r²SCAN gives YYb2SbO6 in P21/c, no. 14 an average Bader volume of Yb of 14.4 Å^3, an average Bader volume of Y of 12.3 Å^3, an average Bader volume of Sb of 9.4 Å^3 and an average Bader volume of O of 13.7 Å^3.
r²SCAN+rVV10 predicts that NaTl2ScI6 in R3 has an average Bader volume of Na of 9.8 Å^3, an average Bader volume of Tl of 35.5 Å^3, an average Bader volume of Sc of 11.4 Å^3 and an average Bader volume of I of 49.9 Å^3.
r²SCAN gives RuLa3Ba in Amm2, no. 38 an average Bader volume of Ba of 40.1 Å^3, an average Bader volume of La of 40.4 Å^3 and an average Bader volume of Ru of 34.1 Å^3.
r²SCAN gives Al6YSi18O2N30 in P1, no. 1 an average Bader volume of Y of 12.6 Å^3, an average Bader volume of Al of 3.6 Å^3, an average Bader volume of Si of 3.2 Å^3, an average Bader volume of O of 13.6 Å^3 and an average Bader volume of N of 16.4 Å^3.